Compound & Space group & Theory & Result \\
\hline
Au4 Ga3 In1 La2 & P-4m2 & r²SCAN & mean Bader charge (La) 1.66 e; mean Bader charge (Au) -1.13 e; mean Bader charge (In) 0.39 e; mean Bader charge (Ga) 0.28 e \\
Cl2 F4 Mo1 Rb2 & C2/m & r2SCAN+U & mean Bader charge (Rb) 0.90 e; mean Bader charge (Mo) 2.47 e; mean Bader charge (Cl) -0.69 e; mean Bader charge (F) -0.72 e \\
Cs1 Np1 O6 U1 & Imma & r2SCAN+U & mean Bader charge (Cs) 0.93 e; mean Bader charge (U) 3.05 e; mean Bader charge (Np) 2.76 e; mean Bader charge (O) -1.12 e \\
Al2 Cu3 La1 & Cmmm & r²SCAN & mean Bader charge (La) 1.40 e; mean Bader charge (Cu) -0.88 e; mean Bader charge (Al) 0.62 e \\
Br6 Gd1 Y1 & C2 & r2SCAN+rVV10 & mean Bader charge (Gd) 2.00 e; mean Bader charge (Y) 2.09 e; mean Bader charge (Br) -0.68 e \\
Au1 Rh1 S3 Sn1 & Cmcm & r²SCAN & mean Bader charge (Au) -0.14 e; mean Bader charge (Rh) 0.63 e; mean Bader charge (Sn) 1.26 e; mean Bader charge (S) -0.58 e \\
Ag3 Hf2 Pt1 & P4mm & r²SCAN & mean Bader charge (Hf) 1.71 e; mean Bader charge (Pt) -1.41 e; mean Bader charge (Ag) -0.67 e \\
Ni1 Pt2 W1 & Pmmm & r²SCAN & mean Bader charge (W) 1.10 e; mean Bader charge (Ni) 0.19 e; mean Bader charge (Pt) -0.64 e \\
Ga1 Mn1 & I4/mmm & r²SCAN & mean Bader charge (Mn) 0.20 e; mean Bader charge (Ga) -0.20 e \\
tetragonal ADA (NH6AsO4) & - & r²SCAN & mean Bader charge (N) -1.14 e; mean Bader charge (H) 0.55 e; mean Bader charge (As) 2.82 e; mean Bader charge (O) -1.25 e \\
Mg8 Ni4 Y1 & I4/mmm & r²SCAN & mean Bader charge (Y) 1.40 e; mean Bader charge (Mg) 1.31 e; mean Bader charge (Ni) -2.97 e \\
Au3 Mg4 Rh1 & P4/mmm & r²SCAN & mean Bader charge (Mg) 1.61 e; mean Bader charge (Rh) -1.76 e; mean Bader charge (Au) -1.56 e \\
Mn1 Nb1 Se4 & P2/m & r2SCAN+rVV10 & mean Bader charge (Mn) 1.15 e; mean Bader charge (Nb) 1.73 e; mean Bader charge (Se) -0.72 e \\
H1 O6 Pr1 Se2 & Pca21 & r2SCAN+rVV10 & mean Bader charge (Pr) 2.35 e; mean Bader charge (H) 0.65 e; mean Bader charge (Se) 2.07 e; mean Bader charge (O) -1.19 e \\
CaB2N2H10 & C2 & r2SCAN+rVV10 & mean Bader charge (Ca) 1.59 e; mean Bader charge (B) 1.95 e; mean Bader charge (N) -1.50 e; mean Bader charge (H) -0.25 e \\
Ga4 La5 Mg1 & P4/mmm & r²SCAN & mean Bader charge (La) 1.12 e; mean Bader charge (Mg) -0.48 e; mean Bader charge (Ga) -1.28 e \\
Am1 Cl4 & P-1 & r2SCAN+rVV10 & mean Bader charge (Am) 2.01 e; mean Bader charge (Cl) -0.50 e \\
Bi1 Pd6 Sb2 & P-62m & r²SCAN & mean Bader charge (Pd) -0.23 e; mean Bader charge (Bi) 0.45 e; mean Bader charge (Sb) 0.47 e \\
RbVO(SO4)2 & P212121 & r²SCAN & mean Bader charge (Rb) 0.93 e; mean Bader charge (V) 2.35 e; mean Bader charge (S) 4.07 e; mean Bader charge (O) -1.27 e \\
Ga2 Sn1 Zn2 & I4/mmm & r²SCAN & mean Bader charge (Zn) 0.08 e; mean Bader charge (Ga) -0.23 e; mean Bader charge (Sn) 0.29 e \\
Ge4 La3 Si2 & C2/m & r²SCAN & mean Bader charge (La) 1.46 e; mean Bader charge (Ge) -0.79 e; mean Bader charge (Si) -0.60 e \\
Ag2 Ba1 Br8 Ce1 & P-1 & r2SCAN+rVV10 & mean Bader charge (Ag) 0.50 e; mean Bader charge (Ba) 1.59 e; mean Bader charge (Ce) 2.04 e; mean Bader charge (Br) -0.58 e \\
Al4 Sn1 Te7 & Pmn21 & r2SCAN+rVV10 & mean Bader charge (Al) 1.98 e; mean Bader charge (Sn) 0.71 e; mean Bader charge (Te) -1.23 e \\
Si2 Sn1 Te3 Y6 & C2/m & r2SCAN+rVV10 & mean Bader charge (Y) 1.72 e; mean Bader charge (Sn) -1.88 e; mean Bader charge (Si) -2.11 e; mean Bader charge (Te) -1.39 e \\